DFT results

According to DFT (r2SCAN), rhodium(IV) oxide in P4₂/mnm has a density of states at the Fermi energy of 0.44 per eV per atom.